Simulation summary

Ti2W5C3N4 (P3m1) by r2SCAN+SOC => formation enthalpy -0.55 eV per atom
trigonal Nb₄IrRhAl₆ (P3̄m1) by MS-B86bl => formation enthalpy -0.64 eV per atom
Ga3Al2N3SbAs (Cm) by PET-OMat-S (machine-learned potential) => formation enthalpy -0.29 eV per atom
Ag5Al (Cmmm) by r2SCAN+D4 => formation enthalpy -0.02 eV per atom
ZrTaCSn (P-3m1) by PBEsol => formation enthalpy -0.67 eV per atom
monoclinic KAlSe₂ (C2/c) by HSE06 => formation enthalpy -1.29 eV per atom
Tl2ZrBr6 (C2/m) by LDA => formation enthalpy -1.43 eV per atom
SnGe4Si (I-4m2) by LAK (remark: doubtful: it includes the strain energy of another functional's geometry) => formation enthalpy 0.09 eV per atom
orthorhombic Mn₂IrRh₂PtAlGa (I2₁2₁2₁) by HSE06 (remark: doubtful: it includes the strain energy of another functional's geometry) => formation enthalpy -0.88 eV per atom
monoclinic Ta₃TiCu₆Ga₂ (Cm) by HSE06 => formation enthalpy 0.06 eV per atom
tetragonal Mo₈C₃P (P422) by mBEEF (remark: doubtful: it includes the strain energy of another functional's geometry) => formation enthalpy 0.18 eV per atom
orthorhombic Li₄CuNBr₂ (Immm) by HSE06 (remark: doubtful: it includes the strain energy of another functional's geometry) => formation enthalpy -1.01 eV per atom
tetragonal Ti₃Ru₄Al (I4/mmm) by r2SCAN+D3(BJ)-ATM => formation enthalpy -0.87 eV per atom
tetragonal Zr₄GaB (P4/mcc) by r2SCAN => formation enthalpy -0.43 eV per atom
K2SrZn2S4 (C2/m) by HSE06 => formation enthalpy -1.38 eV per atom
MgZr4N5 (I4/m) by r2SCAN (remark: doubtful) => formation enthalpy -1.88 eV per atom
rhombohedral Sc₄Ir₂Pt (R3̄m) by PET-MAD-S 1.6 (machine-learned potential) => formation enthalpy -1.06 eV per atom
monoclinic Hf₄Te₃Se (C2) by PBEsol => formation enthalpy -0.82 eV per atom
monoclinic TaMo₂S₃Se₃ (Cm) by r2SCAN+rVV10 (remark: doubtful: it includes the strain energy of another functional's geometry) => formation enthalpy -0.96 eV per atom
tetragonal Y₄AgZn (P4/mmm) by r2SCAN => formation enthalpy -0.22 eV per atom
KIn2F7 (Cmmm) by PET-MAD-S 1.6 (machine-learned potential) => formation enthalpy -2.92 eV per atom
cubic La₄As₃N (Pm3̄m) by PBEsol+D3(BJ) (remark: doubtful: it includes the strain energy of another functional's geometry) => formation enthalpy -1.30 eV per atom
Cu2Ge (P4/nmm) by PBEsol => formation enthalpy 0.02 eV per atom
MgHgZn2Se2S2 (Cm) by SevenNet-l3i5 (machine-learned potential) => formation enthalpy -0.73 eV per atom
monoclinic HfTaSe₂Te₂ (P2/m), 2D form, layer number N = 1 by rVV10 => formation enthalpy -0.61 eV per atom
monoclinic HfTiNb₄Ga₆ (C2/m) by HSE06 => formation enthalpy -0.40 eV per atom
hexagonal LaAg₃In₂ (P6₃/mmc) by HSE06 (remark: doubtful: it includes the strain energy of another functional's geometry) => formation enthalpy -0.30 eV per atom
rhombohedral Ir₄BiAs₃S₄ (R3) by PBEsol => formation enthalpy -0.52 eV per atom
monoclinic Sn₄MgZnO₆ (Pm) by r2SCAN => formation enthalpy -1.50 eV per atom
La2Ru2Al (Immm) by r2SCAN+SOC (remark: doubtful: it includes the strain energy of another functional's geometry) => formation enthalpy -0.41 eV per atom
LiAgMn2TiSe6 (P312) by r2SCAN+rVV10 (remark: doubtful: it includes the strain energy of another functional's geometry) => formation enthalpy -0.90 eV per atom
hexagonal Ba₂AgHg₃Ga₆ (P6̄m2) by PET-MAD-S 1.6 (machine-learned potential) => formation enthalpy -0.24 eV per atom